Computed values

Crystal; Space group; System; Functional; Remark; Average electron effective mass [m_e]
Pb2MgZnS4; Pm; on the lattice of Pb2MgZnSe4; DFT (LDA); doubtful: a control may not isolate what it is meant to, or may not be quite as described; 0.52
Se; C2/c; -; PBEsol+D3; -; 0.25